DFT results

amorphous oxide of In and Ga in the atomic ratio 1:1, O atom (neighbours Ga at 1.84 Å (which has 4 O), Ga at 1.88 Å (3 O), In at 2.17 Å (6 O); 2.49 Å from the defect) at an O vacancy (charge 0; the missing O was bonded to 1 In and 2 Ga; nearest metals Ga at 1.5 Å, In at 1.6 Å, Ga at 2.6 Å, Ga at 3.3 Å and In at 3.4 Å) by r2SCAN with a full core hole (remark: such values missed their lab check; a learned potential made the glass) -> defect-induced shift of the same atom's O K-edge onset -0.32 eV, O K-edge XAS centroid shift vs. the same atom in the defect-free structure -0.18 eV
amorphous oxide of In and Ga in the atomic ratio 1:2, O atom (neighbours Ga at 1.82 Å (which has 3 O), Ga at 1.89 Å (5 O), In at 2.10 Å (6 O); 2.7 Å from the defect) at an O vacancy (charge 0; the missing O was bonded to 3 Ga; nearest metals Ga at 1.4 Å, Ga at 1.6 Å, Ga at 2.3 Å, In at 3.2 Å and In at 3.7 Å) by r2SCAN with a full core hole (remark: such values missed their lab check; a learned potential made the glass; includes a lasting rearrangement of the glass) -> defect-induced shift of the same atom's O K-edge onset -0.07 eV, O K-edge XAS centroid shift vs. the same atom in the defect-free structure 0.15 eV
a-In–Ga–Zn–O with cation ratio In:Ga:Zn = 4:2:3, O atom (neighbours Zn at 2.01 Å (which has 5 O), In at 2.11 Å (5 O), In at 2.12 Å (5 O), Ga at 2.15 Å (5 O); 2.77 Å from the defect) at an O vacancy (charge +2; the missing O was bonded to 2 In and 1 Ga; nearest metals In at 2.3 Å, In at 2.3 Å, Ga at 2.4 Å, Zn at 2.6 Å and Zn at 3.4 Å) by r2SCAN with a full core hole (remark: such values missed their lab check; a learned potential made the glass) -> defect-induced shift of the same atom's O K-edge onset 0.09 eV, O K-edge XAS centroid shift vs. the same atom in the defect-free structure 0.14 eV
amorphous oxide of Ga and Zn in the atomic ratio 1:5, O atom (neighbours Ga at 1.91 Å (which has 4 O), Zn at 1.92 Å (4 O), Zn at 1.97 Å (3 O), Zn at 2.06 Å (3 O); 2.77 Å from the defect) at an O vacancy (charge 0; the missing O was bonded to 4 Zn; nearest metals Zn at 1.6 Å, Zn at 1.7 Å, Zn at 1.7 Å, Zn at 1.9 Å and Zn at 3.7 Å) by r2SCAN with half a core hole (remark: such values missed their lab check; a learned potential made the glass) -> defect-induced shift of the same atom's O K-edge onset -0.92 eV, O K-edge XAS centroid shift vs. the same atom in the defect-free structure -0.15 eV
amorphous oxide of In and Zn in the atomic ratio 1:1, O atom (neighbours Zn at 1.93 Å (which has 4 O), Zn at 1.95 Å (4 O), Zn at 2.17 Å (4 O), In at 2.20 Å (5 O); 2.61 Å from the defect) at an O vacancy (charge +2; the missing O was bonded to 1 In and 3 Zn; nearest metals In at 1.9 Å, Zn at 2.2 Å, Zn at 2.6 Å, Zn at 3.0 Å and Zn at 3.3 Å) by LAK with a full core hole on r2SCAN geometries (remark: such values missed their lab check; a learned potential made the glass; includes a lasting rearrangement of the glass) -> defect-induced shift of the same atom's O K-edge onset 0.35 eV, O K-edge XAS centroid shift vs. the same atom in the defect-free structure 0.07 eV
amorphous oxide of In and Ga in the atomic ratio 1:5, O atom (neighbours Ga at 1.80 Å (which has 4 O), Ga at 1.82 Å (3 O); 2.64 Å from the defect) at an O vacancy (charge 0; the missing O was bonded to 1 In and 2 Ga; nearest metals Ga at 1.3 Å, Ga at 1.8 Å, In at 2.4 Å, Ga at 3.3 Å and Ga at 3.6 Å) by r2SCAN with a full core hole (remark: such values missed their lab check; a learned potential made the glass) -> defect-induced shift of the same atom's O K-edge onset -1.13 eV, O K-edge XAS centroid shift vs. the same atom in the defect-free structure -0.16 eV
amorphous Ga-Zn oxide (Ga:Zn = 1:2), O atom (neighbours Ga at 1.83 Å (which has 4 O), Ga at 1.84 Å (4 O), Zn at 2.13 Å (4 O); 3.5 Å from the defect) at an O vacancy (charge +2; the missing O was bonded to 1 Ga and 2 Zn; nearest metals Ga at 1.9 Å, Zn at 2.6 Å, Zn at 3.0 Å, Ga at 3.0 Å and Zn at 3.6 Å) by r2SCAN with a full core hole (remark: such values missed their lab check; a learned potential made the glass) -> defect-induced shift of the same atom's O K-edge onset -0.57 eV, O K-edge XAS centroid shift vs. the same atom in the defect-free structure -0.02 eV
amorphous In-Ga-Zn oxide (In:Ga:Zn = 2:1:3), O atom (neighbours In at 2.00 Å (which has 6 O), In at 2.10 Å (6 O), In at 2.10 Å (5 O); 3.4 Å from the defect) at an O vacancy (charge 0; the missing O was bonded to 2 In and 2 Zn; nearest metals Zn at 1.6 Å, In at 1.7 Å, In at 2.4 Å, Zn at 2.4 Å and Zn at 3.7 Å) by LAK with a full core hole on r2SCAN geometries (remark: such values missed their lab check; a learned potential made the glass) -> defect-induced shift of the same atom's O K-edge onset -0.35 eV, O K-edge XAS centroid shift vs. the same atom in the defect-free structure -0.01 eV
amorphous oxide of In and Zn in the atomic ratio 1:2, O atom (neighbours Zn at 1.97 Å (which has 4 O), Zn at 2.07 Å (5 O), In at 2.08 Å (5 O), In at 2.29 Å (5 O); 2.93 Å from the defect) at an O vacancy (charge 0; the missing O was bonded to 1 In and 3 Zn; nearest metals Zn at 1.7 Å, Zn at 1.8 Å, In at 2.2 Å, Zn at 2.7 Å and In at 3.0 Å) by r2SCAN with a full core hole (remark: such values missed their lab check; a learned potential made the glass; it may ionize in a larger cell; includes a lasting rearrangement of the glass) -> defect-induced shift of the same atom's O K-edge onset -0.19 eV, O K-edge XAS centroid shift vs. the same atom in the defect-free structure 0.14 eV
amorphous oxide of In and Zn in the atomic ratio 2:1, O atom (neighbours Zn at 1.88 Å (which has 4 O), Zn at 2.01 Å (5 O), In at 2.12 Å (6 O); 2.95 Å from the defect) at an O vacancy (charge +2; the missing O was bonded to 2 In and 1 Zn; nearest metals In at 2.1 Å, Zn at 2.4 Å, In at 3.0 Å, Zn at 3.0 Å and In at 3.2 Å) by r2SCAN with a full core hole (remark: such values missed their lab check; a learned potential made the glass; includes a lasting rearrangement of the glass) -> defect-induced shift of the same atom's O K-edge onset -0.49 eV, O K-edge XAS centroid shift vs. the same atom in the defect-free structure 0.09 eV
amorphous InGaZnO4 (cooled at 270 K/ps), O atom (neighbours Ga at 1.89 Å (which has 4 O), Ga at 1.91 Å (4 O), Ga at 1.98 Å (4 O); 1.68 Å from the defect) at an O vacancy (charge +2; the missing O was bonded to 1 In and 2 Ga; nearest metals Ga at 1.6 Å, Ga at 2.1 Å, In at 2.3 Å, In at 3.3 Å and Zn at 3.6 Å) by r2SCAN with a full core hole (remark: such values missed their lab check; a learned potential made the glass; includes a lasting rearrangement of the glass) -> defect-induced shift of the same atom's O K-edge onset 0.10 eV, O K-edge XAS centroid shift vs. the same atom in the defect-free structure -0.43 eV
a-In–Ga–Zn–O with cation ratio In:Ga:Zn = 1:3:2, O atom (neighbours Ga at 1.93 Å (which has 3 O), Ga at 1.97 Å (4 O), Zn at 2.10 Å (5 O), In at 2.27 Å (5 O); 2.87 Å from the defect) at an O vacancy (charge 0; the missing O was bonded to 2 Ga and 1 Zn; nearest metals Ga at 1.5 Å, Ga at 1.5 Å, Zn at 2.0 Å, Ga at 2.9 Å and Zn at 3.5 Å) by LAK with a full core hole on r2SCAN geometries (remark: such values missed their lab check; a learned potential made the glass) -> defect-induced shift of the same atom's O K-edge onset -0.45 eV, O K-edge XAS centroid shift vs. the same atom in the defect-free structure -0.02 eV
amorphous oxide of Ga and Zn in the atomic ratio 2:1, O atom (neighbours Ga at 1.89 Å (which has 4 O), Ga at 1.91 Å (4 O), Ga at 1.96 Å (5 O); 2.47 Å from the defect) at an O vacancy (charge +2; the missing O was bonded to 3 Ga; nearest metals Ga at 2.2 Å, Ga at 2.2 Å, Ga at 2.8 Å, Ga at 3.3 Å and Zn at 3.4 Å) by r2SCAN with half a core hole (remark: such values missed their lab check; a learned potential made the glass; includes a lasting rearrangement of the glass) -> defect-induced shift of the same atom's O K-edge onset -0.20 eV, O K-edge XAS centroid shift vs. the same atom in the defect-free structure -0.19 eV
amorphous oxide of In and Ga in the atomic ratio 3:1, hydroxyl's O at interstitial H (charge +1) by LAK with a full core hole on r2SCAN geometries (remark: such values missed their lab check; a learned potential made the glass; some sites aren't minima in HSE06; some sites include a lasting rearrangement of the glass) -> mean shift of the O K-edge absorption onset for the 9 sites coordinated by 2 In and 1 Ga, relative to the same atom in the defect-free structure 2.02 eV, average defect-induced shift in the absorption onset of the O K edge, same atom with and without the defect, for the 17 absorbing sites bonded to 3 In 2.03 eV, mean shift of the O K-edge absorption onset for the 3 sites coordinated by 1 In and 1 Ga, relative to the same atom in the defect-free structure 2.11 eV, change in centroid energy of an atom's O K-edge absorption on introducing the defect, average of 33 sites 0.98 eV, shift in the centre of gravity of the O K-edge absorption with respect to the same atom in the absence of the defect, minimum across 33 sites 0.67 eV, shift of the intensity-weighted mean energy of the oxygen K-edge absorption from the same atom's defect-free value, maximum over 33 sites 1.55 eV
a-In–Ga–Zn–O with cation ratio In:Ga:Zn = 1:4:1, O atom (neighbours Ga at 1.93 Å (which has 4 O), Zn at 1.97 Å (4 O), In at 2.24 Å (5 O), In at 2.25 Å (4 O); 2.79 Å from the defect) at an O vacancy (charge 0; the missing O was bonded to 1 In and 2 Ga; nearest metals In at 1.1 Å, Ga at 1.5 Å, Ga at 3.2 Å, Ga at 3.3 Å and Ga at 3.4 Å) by LAK with a full core hole on r2SCAN geometries (remark: such values missed their lab check; a learned potential made the glass; includes a lasting rearrangement of the glass) -> defect-induced shift of the same atom's O K-edge onset -0.31 eV, O K-edge XAS centroid shift vs. the same atom in the defect-free structure -0.21 eV
a-In–Ga–Zn–O with cation ratio In:Ga:Zn = 5:1:6, O atom (neighbours In at 2.16 Å (which has 5 O), In at 2.16 Å (5 O), In at 2.26 Å (5 O), In at 2.27 Å (6 O); 2.71 Å from the defect) at an O vacancy (charge +2; the missing O was bonded to 3 In; nearest metals In at 2.1 Å, In at 2.3 Å, In at 2.4 Å, In at 3.0 Å and In at 3.2 Å) by LAK with a full core hole on r2SCAN geometries (remark: such values missed their lab check; a learned potential made the glass) -> defect-induced shift of the same atom's O K-edge onset -0.69 eV, O K-edge XAS centroid shift vs. the same atom in the defect-free structure 0.17 eV